Computed values

compound & system & functional & remark & log10 of the uptake rate ratio of Mo(110) to Ta$_2$O$_5$ at 250 °C & log10 of the uptake rate ratio of Mo(110) to Ta$_2$O$_5$ at 350 °C \\
\hline
bare Mo(110) as against amorphous Ta$_2$O$_5$ with 4.7 × 10¹⁴ OH/cm² & initial uptake of bis(cyclopentadienyl)dihydridomolybdenum with no inhibitor, precursor at 10 Pa & transition-state theory on optB88-vdW//r²SCAN+rVV10 (no better than guessing on published processes) & r2SCAN+rVV10 missed its lab check on sticking probabilities; first steps on ideal surfaces, not a film's selectivity; one patch of a glass that a learned potential made; the slab has a lower form; this approach missed its lab check on selectivity; uptake on Mo(110) may be too high; uptake on Ta2O5 may be too low & 4.5 & 4.5 \\